Computed values

## AsGaIn2N2 [#44]
PET-OMAD-S+D3(BJ) (machine-learned potential) results
minimum optical phonon frequency ω_min at the Γ point (imaginary modes negative): 82.26 cm⁻¹